Simulation summary

PBEsol+DMFT run on Mg2FeGa3 [P6_3/mmc] finished: calculated band gap = 0.00 eV
r2SCAN run on Mg4Ag2Cu [R-3m], substitutional Al impurity at the Mg site (Al_Mg) (11-fold site), 1 in 16 finished: lattice constant a = 4.573 Å, lattice constant c = 21.76 Å, mean distance from the doped site to its 11 nearest neighbours = 2.952 Å, change in volume per atom = -1.168 %
r²SCAN+SOC run on Zn2Pt19Ag15 [Cm], far pair (remark: doubtful: it includes the strain energy of another functional's geometry) finished: interaction energy of the pair (negative for attraction) = -0.186 eV
r2SCAN run on Ba2Pd6SiAs [R-3m] finished: density of states within about 0.4 eV of the Fermi level = 0.344 states/eV per atom